Calculated properties

With PBEsol, we obtain for the Au(Ni)^0 defect in Mn2NiAuSb2 in #160 (24-site supercell) a mean density of states in a window of roughly ±0.4 eV centred on EF of 0.370 states/eV per atom, a near-EF spin polarization of -8.26 %, a total magnetization of the cell of 35.69 Bohr magnetons and a maximum local spin moment of 3.971 Bohr magnetons. Calculations on the V(Si)^0 defect (site 4 of 5) in GeSi5C5Sn in #8 (vs. pure elements, 36 atoms/cell) with PBEsol (remark: doubtful) yield a ΔEf of -0.54 eV. Calculations on MgCdZn4O6 in R3 with PBE+D3(BJ) yield a calculated energy gap of 0.89 eV. With PBEsol, we obtain for the Se(P) defect (next to 1 Ga and 3 In) in In2GaP2Bi in #156 (doped with 25% selenium, biaxially strained by -1% in the ordered crystal's own (0001) plane) a mean density of states in a window of roughly ±0.4 eV centred on EF of 0.257 states/eV per atom.